DFT results

Compound & Space group & Case & Functional & Remark & Result \\
\hline
Cd3Zn3STe5 & P1 & point defect Vac_Te^× (site 5 of 5), 24-atom supercell, referenced to the pure elements & HSE06 & doubtful: it includes the strain energy of another functional's geometry & defect formation energy 2.72 eV \\
Cu2HgGeS3Te(010) slab & Cm & 4.0 Å thick & HSE06 & - & electron affinity 4.00 eV \\
SrMg11Ni & P-1 & point defect Vac_Mg^× (next to 10 Mg), 26-atom supercell, referenced to the pure elements & r²SCAN & - & defect formation energy 0.78 eV \\
PtPd2Au(11-20) slab & R-3m & 11.1 Å thick & PET-OMAD-S (machine-learned potential) & - & surface energy 1.77 J/m² \\
Ti7BiGa4N4 & Cm & near configuration & HSE12s & - & density of states within about 0.4 eV of the Fermi level 0.345 states/eV per atom \\
MoWVReTe8 & Cm & - & r2SCAN+rVV10 & - & mean electron mass 1.04 electron masses \\
WPd4(001) slab & I4/m & 9.6 Å thick & r²SCAN & - & work function 4.88 eV \\
V3Al(110) slab & Fm-3m & 8.5 Å thick & MS-PBEl & - & density of states within about 0.2 eV of the Fermi level 0.916 states/eV per atom \\
La2Al2Ge(100) slab & Cmcm & 4.1 Å thick & rMS-RPBEl & - & calculated band gap 0.00 eV \\
KGaTe2 & I-42d & - & SevenNet-0 (machine-learned potential) & - & energy of formation -0.69 eV per atom \\
Rb2NaMnO4(010) slab & P21/m & 5.9 Å thick & HSE06 & - & ionization potential 4.78 eV \\
MgSc2Pd4Sn & R-3m & point defect Vac_Pd^× (next to 3 Mg, 6 Pd, 4 Sc and 1 Sn), 32-atom supercell & HSE06 & - & density of states within about 0.4 eV of the Fermi level 0.348 states/eV per atom \\